When the reaction Cu(hfac)(cod)* → Cu(hfac)* + cod* on Al-terminated θ-CuAl2(001) precovered with 1.6 hfac per nm² (1.83 nm² cell, cod: 1,5-cyclooctadiene, hfac: hexafluoroacetylacetonate) is calculated with harmonic transition-state theory on rev-vdW-DF2 (remark: this method missed its lab check on clean surfaces' barriers; the surface itself rearranges; the layer rearranges into a higher form than its reference, and a lower one may exist; an adsorbed state may be short-lived; it may split as it lands; the barrier may be far too high, as the path may not begin at the reactant's lowest pose; may be too fast, as any rise to the separated fragments isn't counted; further bonds break past the saddle), the log10(k_f/s⁻¹) at 200 °C is -0.5, the log10(k_f/s⁻¹) at 300 °C is 2.0 and the log10(k_f/s⁻¹) at 400 °C is 3.7.

We ran harmonic transition-state theory on RPBE//rev-vdW-DF2 on the elementary step *Zn(acac) → *Zn + *acac over Pt(111) (acac: acetylacetonate) and found that its log10(k_f/s⁻¹) at 200 °C is 1.1, its log10(k_f/s⁻¹) at 300 °C is 3.1, its log10(k_f/s⁻¹) at 400 °C is 4.5 and its log10 k_b (s⁻¹ per site, unit coverages) at 300 °C is 13.1.

When the reaction Ti(N(CH3)2)3(Cp)* → Ti(N(CH3)2)2(Cp)* + N(CH3)2* on Si-terminated C54-TiSi2(111) precovered with 3.3 N(CH3)2 per nm² (1.82 nm² cell) is calculated with harmonic transition-state theory on rev-vdW-DF2 (remark: this method missed its lab check on clean surfaces' barriers; may be too fast, as any rise to the separated fragments isn't counted), the log10(k_f/s⁻¹) at 200 °C is -9.3, the log10(k_f/s⁻¹) at 300 °C is -5.8, the log10(k_f/s⁻¹) at 400 °C is -3.3 and the base-10 logarithm of the reaction probability per incident gas molecule at 300 °C, if not blocked by the layer is -18.6.

When SiH3Cl* dissociation into SiH3* and Cl* on the Si-terminated (112) surface of tetragonal WSi2 with 6.4 preadsorbed Br atoms per nm² (slab area 1.24 × 10⁻¹⁴ cm² per cell) is calculated with harmonic transition-state theory on optB88-vdW//rev-vdW-DF2 (remark: the same calculation in rev-vdW-DF2 missed its lab check on clean surfaces' barriers; the surface itself rearranges; the layer has a lower arrangement that the search missed; the layer rearranges into a higher form than its reference, and a lower one may exist), the log10(k_f/s⁻¹) at 200 °C is -7.4, the log10(k_f/s⁻¹) at 300 °C is -4.1 and the log10(k_f/s⁻¹) at 400 °C is -1.7.

When the reaction iPr-amd* → CH3CH(CH3)NCCH3* + CH3CH(CH3)N* on Al/Cu-terminated η2-CuAl(001) (axes b < c < a) (iPr-amd: N,N'-diisopropylacetamidinate) is calculated with harmonic transition-state theory on optB88-vdW//rev-vdW-DF2 (remark: the same calculation in rev-vdW-DF2 missed its lab check on barriers), the log10(k_f/s⁻¹) at 200 °C is 1.8, the log10(k_f/s⁻¹) at 300 °C is 3.6, the log10(k_f/s⁻¹) at 400 °C is 5.0 and the log10 k_b (s⁻¹ per site, unit coverages) at 300 °C is 2.7.

When the reaction AlH3(N(CH3)3)* → AlH2(N(CH3)3)* + H* on Ru(0001) precovered with 3.1 Me-amd per nm² (1.59 nm² cell, Me-amd: N,N'-dimethylacetamidinate) is calculated with harmonic transition-state theory on rev-vdW-DF2 (remark: this method missed its lab check on clean surfaces' barriers; may be too fast, as any rise to the separated fragments isn't counted), the log10(k_f/s⁻¹) at 200 °C is 12.2, the log10(k_f/s⁻¹) at 300 °C is 12.4, the log10(k_f/s⁻¹) at 400 °C is 12.6 and the base-10 logarithm of the reaction probability per incident gas molecule at 300 °C, if not blocked by the layer is 0.0.

When the surface reaction Ni(CH2CHCH2)2_ads → Ni(CH2CHCH2)_ads + CH2CHCH2_ads on NiAl(100), Al termination is calculated with harmonic transition-state theory on optB88-vdW//rev-vdW-DF2 (remark: the same calculation in rev-vdW-DF2 missed its lab check on barriers), the log10(k_f/s⁻¹) at 200 °C is 13.0, the log10(k_f/s⁻¹) at 300 °C is 13.1, the log10(k_f/s⁻¹) at 400 °C is 13.1, the log10 k_b (s⁻¹ per site, unit coverages) at 300 °C is 2.7 and the log10 of the probability of reaction per surface impingement from the gas at 300 °C is 0.0.

We ran harmonic transition-state theory on optB88-vdW//rev-vdW-DF2 on the surface step Si3H8* → SiH3SiHSiH3* + H* on the Ni termination of δ-Ni2Si(100) (cell axes b < a < c) covered beforehand with 5.7 CO per nm² (slab area 1.05 × 10⁻¹⁴ cm² per cell) (remark: the same calculation in rev-vdW-DF2 missed its lab check on clean surfaces' barriers; the layer rearranges into a higher form than its reference, and a lower one may exist; it may split as it lands) and found that its log10(k_f/s⁻¹) at 200 °C is 8.5, its log10(k_f/s⁻¹) at 300 °C is 9.3 and its log10(k_f/s⁻¹) at 400 °C is 9.8.

We ran harmonic transition-state theory on optB88-vdW//rev-vdW-DF2 on the reaction HCOOH* → COOH* + H* on Ir(211) precovered with 1.6 acac per nm² (1.82 nm² cell, acac: acetylacetonate) (remark: the same calculation in rev-vdW-DF2 missed its lab check on clean surfaces' barriers; the layer rearranges into a lower form than its reference; the layer has a lower arrangement that the search missed; counts from the reactant's rearranged layer; the top may be too high, as its layer is in a higher form than the reactant's; the search may have missed a lower arrangement of the layer) and found that its log10(k_f/s⁻¹) at 200 °C is 9.5, its log10(k_f/s⁻¹) at 300 °C is 10.0 and its log10(k_f/s⁻¹) at 400 °C is 10.4.

When the reaction RuF5* → RuF4* + F* on Ru/Si-terminated CsCl-type RuSi(110) precovered with 14.4 Si per nm² (0.97 nm² cell) is calculated with harmonic transition-state theory on optB88-vdW//rev-vdW-DF2 (remark: the same calculation in rev-vdW-DF2 missed its lab check on clean surfaces' barriers; an adsorbed state may be short-lived; it may split as it lands; no saddle was found on the path; may be too fast, as any rise to the separated fragments isn't counted; further bonds break past the saddle), the log10(k_f/s⁻¹) at 200 °C is 13.0, the log10(k_f/s⁻¹) at 300 °C is 13.1 and the log10(k_f/s⁻¹) at 400 °C is 13.1.

We ran harmonic transition-state theory on optB88-vdW//rev-vdW-DF2 on the elementary step SiBr2I* → SiBrI* + Br* on the Si-terminated ZrSi2(021) surface, axes c < a < b (remark: the same calculation in rev-vdW-DF2 missed its lab check on barriers; the saddle is mainly another motion than the bond's breaking) and found that its log10(k_f/s⁻¹) at 200 °C is 8.9, its log10(k_f/s⁻¹) at 300 °C is 9.4, its log10(k_f/s⁻¹) at 400 °C is 9.8 and its log10 k_b (s⁻¹ per site, unit coverages) at 300 °C is 2.7.

We ran harmonic transition-state theory on RPBE//rev-vdW-DF2 on the reaction CoH(PF3)4* → CoH(PF3)3* + PF3* on Co/Si-terminated CoSi2(110) (remark: the reactant is unbound in this method, so this means little) and found that its log10(k_f/s⁻¹) at 200 °C is -4.0, its log10(k_f/s⁻¹) at 300 °C is -0.8 and its log10(k_f/s⁻¹) at 400 °C is 1.4.